Calculated properties

unimolecular decomposition of ReOCl₂(g) to ReOCl(g) and Cl(g) / r2SCAN-D4//ωB97X-D3(BJ) (remark: not checked against measurements) / D_0: 4.42 eV
unimolecular decomposition of ReOF₃(g) to ReF₃(g) and O(g) / ωB97M-V//ωB97X-D3(BJ) (remark: not checked against measurements) / D_0: 5.99 eV
the gas-phase dissociation C2F5COF → CF3CFCFO + F, parent molecule: pentafluoropropionyl fluoride / r2SCAN-D4//ωB97X-D3(BJ) (remark: not checked against measurements) / D_0: 4.39 eV
the gas-phase dissociation AlBrI → AlBr + I / PBE0-D3(BJ)//ωB97X-D3(BJ) (remark: not checked against measurements) / D_0: 1.78 eV
gas-phase diatomic BeO dissociating to Be + O / B2GP-PLYP-D3(BJ)//ωB97X-D3(BJ) (remark: not checked against measurements) / D_0: 4.56 eV
unimolecular decomposition of GaBrI(g) to GaBr(g) and I(g) / PBE0-D3(BJ)//ωB97X-D3(BJ) (remark: not checked against measurements) / D_0: 1.09 eV
gas-phase dissociation N2 → N + N, parent molecule: nitrogen / B2GP-PLYP-D3(BJ)//ωB97X-D3(BJ) (remark: not checked against measurements) / D_0: 9.62 eV
unimolecular gas-phase decomposition of AsO₂(OH) to AsO₂ + OH / ωB97M-V//ωB97X-D3(BJ) (remark: not checked against measurements) / D_0: 3.14 eV
gas-phase dissociation MgH(tBu) → Mg(tBu) + H / B2GP-PLYP-D3(BJ)//ωB97X-D3(BJ) (remark: not checked against measurements) / D_0: 2.74 eV
gas-phase dissociation SbH2(SMe) → SbH2 + SMe / r2SCAN-D4//ωB97X-D3(BJ) (remark: not checked against measurements) / D_0: 2.27 eV
the gas-phase dissociation SnH2F2 → SnHF2 + H / ωB97M-V//ωB97X-D3(BJ) (remark: not checked against measurements) / D_0: 3.08 eV
unimolecular decomposition of SbOCl₂(g) to SbCl₂(g) and O(g) / CCSD(T)//ωB97X-D3(BJ) (remark: not checked against measurements) / D_0: 2.95 eV
gas-phase dissociation CuH(hfac) → CuH + hfac, hfac: hexafluoroacetylacetonato / ωB97M-V//ωB97X-D3(BJ) (remark: not checked against measurements) / D_0: 2.73 eV
unimolecular gas-phase decomposition of SiH₃(CF₃) to SiH₃ + CF₃ / B2GP-PLYP-D3(BJ)//ωB97X-D3(BJ) (remark: not checked against measurements) / D_0: 3.55 eV
unimolecular decomposition of IrO₂(OH)(g) to IrO(OH)(g) and O(g) / ωB97M-V//ωB97X-D3(BJ) (remark: not checked against measurements) / D_0: 4.28 eV
gas-phase dissociation TaEtCl3 → TaEtCl2 + Cl / B2GP-PLYP-D3(BJ)//ωB97X-D3(BJ) (remark: not checked against measurements; a ground state's spin is unsure) / D_0: 4.73 eV